DFT results

| Compound | Symmetry | Functional | Remark | Result | measured |
|---|---|---|---|---|---|
| CsCrSnSe$_{4}$ | Pm, #6 | r2SCAN+rVV10 | - | splitting between the top two valence bands at the VBM 0.08 eV; minimum interband spacing to the next-higher band over near-edge electron states 1.10 eV; minimum energy spacing between the highest and second-highest valence bands near the band edge 0.00 eV | - |
| Ca$_{4}$Ir$_{7}$As$_{6}$ | Im-3m, #229 | r²SCAN | - | D$_{calc}$ 11.19 g/cm^3; atomization energy per atom 5.18 eV per atom; electronic density of states at the Fermi level N(E$_{F}$) 0.45 per eV per atom | - |
| RbMgAs | P4/nmm, #129 | r²SCAN | - | average volume per atom 28.6 Å³ per atom | - |
| BaMgSbF | P4/nmm, #129 | HSE | - | theoretical minimum direct band gap 1.75 eV | - |
| BeTiO$_{3}$ (beryllium titanate) | Amm2, #38 | r²SCAN | - | optical dielectric constant calculated with r2SCAN 3.66 | - |
| NbMo$_{5}$ | P-3m1, #164 | r²SCAN | - | formation energy -0.06 eV per atom | - |
| potassium terbium fluoride (K3TbF6) | R3, No. 146 | r²SCAN | - | D$_{calc}$ 3.36 g/cm^3; formation energy ΔE$_{cp}$ relative to the most competing phases 40 meV/atom | - |
| 2H-cadmium iodide | - | r²SCAN | - | formation energy -0.73 eV per atom | formation enthalpy -48 kcal/mol (CdI2 type, 298 K) |
| B1 silver chloride | - | r²SCAN | - | D$_{calc}$ 5.58 g/cm^3; formation energy ΔE$_{cp}$ relative to the most competing phases -51 meV/atom; atomization energy per atom 2.73 eV per atom | density 5.56 g/cm³ (face centered cubic), cohesive energy 127 kcal/mol |
| SrCaCu$_{4}$Si$_{4}$ | P4/mmm, #123 | r²SCAN | - | formation energy -0.40 eV per atom | - |
| TlInTe | P-3m1, #164 | r2SCAN+rVV10 | - | average volume per atom 32.4 Å³ per atom | - |
| Ge2TeSe | R3m | an independent-particle absorption spectrum (r2SCAN, shifted to HSE06's gap) | by direct transitions alone, 0.08 eV above the indirect gap | photon energy at α = 1 × 10⁴ cm⁻¹ 0.93 eV | - |
| Li$_{3}$MgZrN$_{3}$ | R3m, #160 | HSE | - | theoretical VBM–CBM gap 2.41 eV | - |
| BSeCl | Amm2, #38 | r2SCAN+rVV10 | - | formation energy -0.56 eV per atom | - |
| CrO$_{3}$ (chromium trioxide) | Ama2, #40 | an optimally tuned hybrid (PBE-based) | - | theoretical direct–fundamental bandgap difference (optimally tuned hybrid functional) 0.08 eV; tuned amount of Fock exchange in the short range 16.8 %; spatial spread of the Wannier orbital on which the hybrid functional is tuned 1.01 Å² | - |
| LaB$_{2}$C$_{4}$ | Cmmm, #65 | a learned potential, quasi-harmonic to first order, on a structure that the potential relaxed and DFT didn't | - | coefficient of linear thermal expansion parallel to c at 300 K (machine learning force field) 11.6 ppm/K | - |
| WP$_{2}$ (tungsten diphosphide) | Cmc2$_{1}$, #36 | r²SCAN | - | bulk resistivity at room temperature 33.9 μΩ·cm | - |
| CaBiO$_{2}$Cl | P2$_{1}$/m, #11 | HSE | - | theoretical minimum direct band gap 4.58 eV | - |
| PtBr2 | Pnnm | r2SCAN+rVV10 | - | D$_{calc}$ 7.47 g/cm^3; formation energy ΔE$_{cp}$ relative to the most competing phases 61 meV/atom; atomization energy per atom 3.26 eV per atom | PtBr2 (phase not stated): density 6.65 g/cm³ (298 K), cohesive energy 2.96 eV per atom (heats of formation) |
| NaSrSb | P-62m, #189 | r²SCAN | - | hole effective mass in the heaviest direction 1.59 m_0; splitting between the top two valence bands at the VBM 0.17 eV; minimum interband spacing to the next-higher band over near-edge electron states 0.29 eV; minimum energy spacing between the highest and second-highest valence bands near the band edge 0.09 eV; splitting between the spin-up and spin-down conduction band minima 0.00 eV; splitting between the spin-up and spin-down valence band maxima 0.00 eV | - |
| CaBiS2I | C2/m | r2SCAN+rVV10 | - | D$_{calc}$ 5.09 g/cm^3; formation energy ΔE$_{cp}$ relative to the most competing phases 20 meV/atom; atomization energy per atom 3.75 eV per atom | - |
| CaScSbTe | P4/mmm | r2SCAN with spin-orbit coupling | - | E$_{inv}$ (r2SCAN, negative for inverted bands) -0.50 eV | - |
| URe$_{3}$C | Pm-3m, #221 | r²SCAN | - | D$_{calc}$ 18.45 g/cm^3; formation energy ΔE$_{cp}$ relative to the most competing phases 122 meV/atom; atomization energy per atom 7.16 eV per atom; electronic density of states at the Fermi level N(E$_{F}$) 0.41 per eV per atom | - |
| LaH3 | P63cm | r²SCAN | - | formation energy -0.68 eV per atom | - |
| CaPd6Pb | Fm-3m | phonons alone in PBEsol, at 300 K | - | electron mean free path λ (300 K) 8.7 nm | - |
| TcF$_{7}$ (technetium heptafluoride) | Aea2, #41 | r2SCAN+rVV10 with independent particles and HSE06's gap, at 589 nm | - | birefringence Δn at 589 nm for a photon energy below the direct gap 0.034; sub-direct-gap refractive index n(589 nm) 1.95 | - |
| CdBe(SCN)$_{4}$ | C2, #5 | r²SCAN | - | magnetic moment per atom 0.00 μB per atom | - |
| potassium barium ruthenium arsenide (KBaRu4As4) | Cmmm, No. 65 | r²SCAN | - | D$_{calc}$ 6.81 g/cm^3; formation energy ΔE$_{cp}$ relative to the most competing phases -5 meV/atom; atomization energy per atom 4.62 eV per atom; electronic density of states at the Fermi level N(E$_{F}$) 0.43 per eV per atom | - |
| DyPt2Ga3 intermetallic | P6/mmm, No. 191 | r²SCAN | - | D$_{calc}$ 12.15 g/cm^3; formation energy ΔE$_{cp}$ relative to the most competing phases 86 meV/atom; electronic density of states at the Fermi level N(E$_{F}$) 0.32 per eV per atom | - |
| La$_{2}$Rh$_{3}$Zn | R-3m, #166 | PBEsol with the coupling to phonons | - | linear specific heat coefficient 14.16 mJ/(mol K²) | - |
| AcAu$_{2}$ | P6/mmm, #191 | GGA-PBE | - | D$_{calc}$ 12.86 g/cm^3; formation energy ΔE$_{cp}$ relative to the most competing phases -91 meV/atom; atomization energy per atom 4.11 eV per atom; electronic density of states at the Fermi level N(E$_{F}$) 0.58 per eV per atom | - |
| Bi2CdS4 | Fd-3m | GGA-PBEsol | - | ε(0) 23.9 | - |